{"compound": "tetragonal Tl2Ge2Cl3Br3", "space_group": "#115", "method": "DFT (LDA)", "lowest q = 0 optical phonon frequency ν_opt (minus sign if imaginary) [cm-1]": -86.76}
{"compound": "trigonal CrSi4NbN6", "space_group": "#164", "method": "PET-OMat-S (machine-learned potential)", "lowest q = 0 optical phonon frequency ν_opt (minus sign if imaginary) [cm-1]": -162.4}
{"compound": "trigonal MgCdZnTe3", "space_group": "#156", "method": "SevenNet-l3i5 (machine-learned potential)", "lowest q = 0 optical phonon frequency ν_opt (minus sign if imaginary) [cm-1]": 27.81}
{"compound": "rock-salt LiCl", "space_group": "Fm-3m", "system": "+2% biaxial strain in the (001) plane", "method": "PBE+D4", "lowest q = 0 optical phonon frequency ν_opt (minus sign if imaginary) [cm-1]": 146.6}
{"compound": "rhombohedral ZnHgTe2", "space_group": "#160", "system": "(0001)-plane biaxial strain: -2%", "method": "Stillinger-Weber (force field)", "lowest q = 0 optical phonon frequency ν_opt (minus sign if imaginary) [cm-1]": 46.41}
{"compound": "SnSb2Te4", "system": "sheet, +1.6% biaxial strain in its plane", "method": "DFT-PBE", "lowest q = 0 optical phonon frequency ν_opt (minus sign if imaginary) [cm-1]": 29.56}
{"compound": "orthorhombic Pb2FeO3", "space_group": "#71", "method": "MACE-MPA-0 (machine-learned potential)", "lowest q = 0 optical phonon frequency ν_opt (minus sign if imaginary) [cm-1]": -150.4}
{"compound": "orthorhombic MgCdF4", "space_group": "#65", "method": "DFT-PBE", "lowest q = 0 optical phonon frequency ν_opt (minus sign if imaginary) [cm-1]": 63.35}
{"compound": "antifluorite rubidium monoxide", "method": "LAK", "lowest q = 0 optical phonon frequency ν_opt (minus sign if imaginary) [cm-1]": 108.2}
{"compound": "rock-salt scandium nitride", "system": "(001)-plane biaxial strain: +1.5%", "method": "DFT-PBE", "lowest q = 0 optical phonon frequency ν_opt (minus sign if imaginary) [cm-1]": 230.3}
{"compound": "2H-SnS2", "space_group": "P-3m1", "system": "-1% uniaxial strain along [1-100]", "method": "PBE+D3(BJ)", "lowest q = 0 optical phonon frequency ν_opt (minus sign if imaginary) [cm-1]": 198.1}
{"compound": "cubic K2CuAsCl6", "space_group": "#225", "method": "SevenNet-l3i5 (machine-learned potential)", "lowest q = 0 optical phonon frequency ν_opt (minus sign if imaginary) [cm-1]": -46.52}
{"compound": "tetragonal Na4IrO4", "space_group": "#87", "system": "at 10 GPa", "method": "DFT-PBE", "lowest q = 0 optical phonon frequency ν_opt (minus sign if imaginary) [cm-1]": 163.3}
{"compound": "tetragonal aluminum niobate", "space_group": "#115", "method": "MACE-MPA-0+D3(BJ) (machine-learned potential)", "lowest q = 0 optical phonon frequency ν_opt (minus sign if imaginary) [cm-1]": -49.80}
{"compound": "cubic tungsten(VI) oxide", "system": "-0.8% strain applied along the [001] axis", "method": "DFT-PBEsol", "lowest q = 0 optical phonon frequency ν_opt (minus sign if imaginary) [cm-1]": -282.6}
{"compound": "tetragonal K2PbSnCl6", "space_group": "#123", "method": "MACE-MPA-0 (machine-learned potential)", "lowest q = 0 optical phonon frequency ν_opt (minus sign if imaginary) [cm-1]": -46.31}
{"compound": "rhombohedral HfSi5N8", "space_group": "#166", "system": "same cell size and shape as GeSi5N8", "method": "DFT-PBEsol", "lowest q = 0 optical phonon frequency ν_opt (minus sign if imaginary) [cm-1]": 105.0, "mean high-frequency relative permittivity": 6.134, "directionally averaged long-wavelength refractive index": 2.477}
{"compound": "rhombohedral Fe2Co2Ni", "space_group": "#160", "method": "SevenNet-0 (machine-learned potential)", "lowest q = 0 optical phonon frequency ν_opt (minus sign if imaginary) [cm-1]": 62.86}
{"compound": "rhombohedral Al2PSb", "space_group": "#160", "system": "at 2 GPa", "method": "PBE+D3", "lowest q = 0 optical phonon frequency ν_opt (minus sign if imaginary) [cm-1]": 67.65}
{"compound": "purple plague (AuAl2)", "space_group": "Fm-3m", "system": "+1% uniaxial strain along [111]", "method": "EAM (force field)", "lowest q = 0 optical phonon frequency ν_opt (minus sign if imaginary) [cm-1]": 167.5}
{"compound": "orthorhombic W2MoSi6", "space_group": "#21", "system": "(010)-plane biaxial strain: -2.4%", "method": "DFT (LDA)", "lowest q = 0 optical phonon frequency ν_opt (minus sign if imaginary) [cm-1]": 161.8}
{"compound": "SrCa2F6", "space_group": "I4/mmm", "method": "r2SCAN+D3(BJ)", "lowest q = 0 optical phonon frequency ν_opt (minus sign if imaginary) [cm-1]": 106.8, "mean high-frequency relative permittivity": 2.190, "directionally averaged long-wavelength refractive index": 1.480, "refractive index difference ne − no": 0.002}
{"compound": "triclinic Si6C4SnGe", "space_group": "#1", "method": "PET-OMat-S (machine-learned potential)", "lowest q = 0 optical phonon frequency ν_opt (minus sign if imaginary) [cm-1]": 73.41}
{"compound": "orthorhombic Al8P7As", "space_group": "#25", "method": "MACE-MPA-0 (machine-learned potential)", "lowest q = 0 optical phonon frequency ν_opt (minus sign if imaginary) [cm-1]": 90.90}